1. (0 1 0) BeSeTe3Zn3 surface in Cm, 10.3 Å film: HISS calculated band-gap energy 3.07 eV
2. (1 1 0) In2PdZr surface in P4/mmm, 6.8 Å film: HISS calculated band-gap energy 0.00 eV
3. CMo5N5Nb in Pm: HSE06 calculated band-gap energy 0.00 eV
4. MoPt3Pd3 in P63/m, (0001) surface, 4.5 Å film: vdW-DF3-opt2 calculated band-gap energy 0.00 eV
5. (0 1 0) GaLa2Ni2 surface in C2/c, 11.0 Å film: HSE12 calculated band-gap energy 0.00 eV
6. orthorhombic CoLa2O4: PBEsol calculated band-gap energy 0.00 eV
7. zinc-blende indium antimonide: GAM calculated band-gap energy 0.00 eV [experiment: band gap = 0.17 eV (sphalerite, 300 K, direct)]
8. Sb2SnZn2 in I4cm: PBEsol calculated band-gap energy 0.00 eV